DFT results

[PBE] ordered ScIn0.5Ga0.5O3 (R3): isotropic shear modulus μ (Hill approximation) = 71.55 GPa, Young's modulus (Voigt–Reuss–Hill average) = 188.0 GPa, single-crystal elastic constant C11 = 292.8 GPa, single-crystal elastic constant C12 = 141.3 GPa, single-crystal elastic constant C13 = 106.4 GPa
[LDA] TiMoS4 (P-6m2): isotropic shear modulus μ (Hill approximation) = 32.74 GPa, Young's modulus (Voigt–Reuss–Hill average) = 83.87 GPa, single-crystal elastic constant C11 = 207.8 GPa, single-crystal elastic constant C12 = 67.27 GPa, single-crystal elastic constant C13 = 16.36 GPa, single-crystal elastic constant C33 = 66.26 GPa
[LDA] YAlN2 (P4/mmm), at 3 GPa: isotropic shear modulus μ (Hill approximation) = 153.8 GPa, Young's modulus (Voigt–Reuss–Hill average) = 370.6 GPa, single-crystal elastic constant C11 = 414.3 GPa, single-crystal elastic constant C12 = 96.39 GPa, single-crystal elastic constant C13 = 112.3 GPa
[WC] wurtzite GaAs (P63mc): isotropic shear modulus μ (Hill approximation) = 40.92 GPa, Young's modulus (Voigt–Reuss–Hill average) = 103.0 GPa, single-crystal elastic constant C11 = 131.2 GPa, single-crystal elastic constant C12 = 47.43 GPa, single-crystal elastic constant C13 = 32.04 GPa [expt.: GaAs (F-43m): shear modulus 46.6 GPa, Young's modulus 117 GPa]
[SevenNet-l3i5 (machine-learned potential)] CoMoO6Sc2 (C2/m): isotropic shear modulus μ (Hill approximation) = 35.99 GPa, Young's modulus (Voigt–Reuss–Hill average) = 93.32 GPa, Poisson's ratio νH in the Hill approximation = 0.296, polycrystalline longitudinal sound velocity = 5.213 km/s, speed of sound (shear waves, polycrystal) = 2.804 km/s, θD from the mean sound velocity = 403.1 K
[MACE-MPA-0 (machine-learned potential)] CdZnSn2O6 (R3): isotropic shear modulus μ (Hill approximation) = 35.50 GPa, Young's modulus (Voigt–Reuss–Hill average) = 97.55 GPa, single-crystal elastic constant C11 = 248.0 GPa, single-crystal elastic constant C12 = 124.5 GPa, single-crystal elastic constant C13 = 74.79 GPa, single-crystal elastic constant C33 = 161.9 GPa
[MACE-MPA-0 (machine-learned potential)] GdH2O4Y (Pm): isotropic shear modulus μ (Hill approximation) = 55.02 GPa, Young's modulus (Voigt–Reuss–Hill average) = 141.8 GPa, Poisson's ratio νH in the Hill approximation = 0.289, polycrystalline longitudinal sound velocity = 5.771 km/s, speed of sound (shear waves, polycrystal) = 3.146 km/s, θD from the mean sound velocity = 460.8 K
[PET-MAD-S 1.6 (machine-learned potential)] ordered GaP0.25As0.75 (Amm2): isotropic shear modulus μ (Hill approximation) = 42.31 GPa, Young's modulus (Voigt–Reuss–Hill average) = 104.6 GPa, Poisson's ratio νH in the Hill approximation = 0.236, estimated Vickers hardness (empirical correlation) = 6.389 GPa, polycrystalline longitudinal sound velocity = 4.942 km/s, speed of sound (shear waves, polycrystal) = 2.906 km/s
[MACE-MPA-0 (machine-learned potential)] HfO6SnZn2 (R3): isotropic shear modulus μ (Hill approximation) = 78.88 GPa, Young's modulus (Voigt–Reuss–Hill average) = 197.1 GPa, single-crystal elastic constant C11 = 277.0 GPa, single-crystal elastic constant C12 = 107.3 GPa, single-crystal elastic constant C13 = 70.16 GPa, single-crystal elastic constant C33 = 173.8 GPa
[PET-OMat-S (machine-learned potential)] Cs2FeS2 (Ibam): isotropic shear modulus μ (Hill approximation) = 8.11 GPa, Young's modulus (Voigt–Reuss–Hill average) = 21.06 GPa, Poisson's ratio νH in the Hill approximation = 0.298, polycrystalline longitudinal sound velocity = 2.692 km/s, speed of sound (shear waves, polycrystal) = 1.443 km/s, θD from the mean sound velocity = 149.8 K
[MACE-MPA-0 (machine-learned potential)] CO4Si (C222_1): isotropic shear modulus μ (Hill approximation) = 61.81 GPa, Young's modulus (Voigt–Reuss–Hill average) = 134.0 GPa, Γ-point frequency of the computational cell's topmost phonon branch = 1184 cm^-1
[PET-OMAD-S (machine-learned potential)] Cd2Pb2S5Sn (R3m): isotropic shear modulus μ (Hill approximation) = 25.44 GPa, Young's modulus (Voigt–Reuss–Hill average) = 67.20 GPa, single-crystal elastic constant C11 = 90.65 GPa, single-crystal elastic constant C12 = 43.14 GPa, single-crystal elastic constant C13 = 51.20 GPa, single-crystal elastic constant C33 = 90.35 GPa
[PET-MAD-S 1.6 (machine-learned potential)] InN4Sc2Y (P2/m): isotropic shear modulus μ (Hill approximation) = 120.7 GPa, Young's modulus (Voigt–Reuss–Hill average) = 294.9 GPa, Poisson's ratio νH in the Hill approximation = 0.221, polycrystalline longitudinal sound velocity = 7.623 km/s, speed of sound (shear waves, polycrystal) = 4.561 km/s, θD from the mean sound velocity = 647.4 K
[PET-MAD-S 1.6 (machine-learned potential)] Al2PAs (R3m): isotropic shear modulus μ (Hill approximation) = 43.33 GPa, Young's modulus (Voigt–Reuss–Hill average) = 108.5 GPa, single-crystal elastic constant C11 = 139.0 GPa, single-crystal elastic constant C12 = 44.15 GPa, single-crystal elastic constant C13 = 34.95 GPa, single-crystal elastic constant C33 = 149.5 GPa
[SevenNet-l3i5 (machine-learned potential)] ordered Cd0.5Zn0.5Al2O4 (F-43m): isotropic shear modulus μ (Hill approximation) = 74.85 GPa, Young's modulus (Voigt–Reuss–Hill average) = 197.6 GPa, single-crystal elastic constant C11 = 241.7 GPa, single-crystal elastic constant C12 = 154.0 GPa, single-crystal elastic constant C44 = 107.1 GPa, Poisson's ratio νH in the Hill approximation = 0.320
[PBE] ordered Ge0.75Si0.25 (P-6m2): isotropic shear modulus μ (Hill approximation) = 50.59 GPa, Young's modulus (Voigt–Reuss–Hill average) = 121.1 GPa, single-crystal elastic constant C11 = 140.1 GPa, single-crystal elastic constant C12 = 35.24 GPa, single-crystal elastic constant C13 = 23.22 GPa
[PET-OMat-S (machine-learned potential)] IrPdSi (P-62m): isotropic shear modulus μ (Hill approximation) = 49.25 GPa, Young's modulus (Voigt–Reuss–Hill average) = 137.1 GPa, single-crystal elastic constant C11 = 285.3 GPa, single-crystal elastic constant C12 = 236.3 GPa, single-crystal elastic constant C13 = 163.4 GPa, single-crystal elastic constant C33 = 241.4 GPa
[PET-OMat-S (machine-learned potential)] Fe2Co3Ni3 (P4mm): isotropic shear modulus μ (Hill approximation) = 86.24 GPa, Young's modulus (Voigt–Reuss–Hill average) = 221.6 GPa, single-crystal elastic constant C11 = 230.4 GPa, single-crystal elastic constant C12 = 145.8 GPa, single-crystal elastic constant C13 = 138.5 GPa, single-crystal elastic constant C33 = 236.8 GPa
[MACE-MPA-0 (machine-learned potential)] cubic SnTiO3 (Pm-3m): isotropic shear modulus μ (Hill approximation) = 78.69 GPa, Young's modulus (Voigt–Reuss–Hill average) = 207.0 GPa, single-crystal elastic constant C11 = 298.9 GPa, single-crystal elastic constant C12 = 130.3 GPa, single-crystal elastic constant C44 = 75.17 GPa, Poisson's ratio νH in the Hill approximation = 0.315
[SevenNet-l3i5 (machine-learned potential)] NbO6Sr2Ti (P4/mmm): isotropic shear modulus μ (Hill approximation) = 79.55 GPa, Young's modulus (Voigt–Reuss–Hill average) = 205.5 GPa, single-crystal elastic constant C11 = 264.8 GPa, single-crystal elastic constant C12 = 129.3 GPa, single-crystal elastic constant C13 = 97.01 GPa, single-crystal elastic constant C33 = 303.6 GPa
[SevenNet-l3i5 (machine-learned potential)] Al12Hf3Sc (P4mm): isotropic shear modulus μ (Hill approximation) = 31.88 GPa, Young's modulus (Voigt–Reuss–Hill average) = 86.39 GPa, single-crystal elastic constant C11 = 141.6 GPa, single-crystal elastic constant C12 = 92.32 GPa, single-crystal elastic constant C13 = 71.63 GPa, single-crystal elastic constant C33 = 140.6 GPa
[EAM (force field)] Pd (palladium): isotropic shear modulus μ (Hill approximation) = 49.38 GPa, Young's modulus (Voigt–Reuss–Hill average) = 136.6 GPa, single-crystal elastic constant C11 = 232.8 GPa, single-crystal elastic constant C12 = 175.7 GPa, single-crystal elastic constant C44 = 71.31 GPa, Poisson's ratio νH in the Hill approximation = 0.383 [expt.: shear modulus 44 GPa (fcc), Young's modulus 123 GPa (polycrystal, conventional grain size), C11 227.1 GPa (fcc, 298 K), C12 173 GPa (fcc), C44 71.6 GPa (fcc), Poisson's ratio 0.39 (fcc)]
[PET-MAD-S 1.6 (machine-learned potential)] ordered CdS0.5Se0.5 (P3m1): isotropic shear modulus μ (Hill approximation) = 15.19 GPa, Young's modulus (Voigt–Reuss–Hill average) = 41.69 GPa, single-crystal elastic constant C11 = 76.16 GPa, single-crystal elastic constant C12 = 46.80 GPa, single-crystal elastic constant C13 = 39.46 GPa, single-crystal elastic constant C33 = 84.24 GPa
[PET-OMat-S (machine-learned potential)] HfNbO4 (Pmn2_1): isotropic shear modulus μ (Hill approximation) = 85.33 GPa, Young's modulus (Voigt–Reuss–Hill average) = 225.3 GPa, Poisson's ratio νH in the Hill approximation = 0.320, polycrystalline longitudinal sound velocity = 6.606 km/s, speed of sound (shear waves, polycrystal) = 3.399 km/s, θD from the mean sound velocity = 487.4 K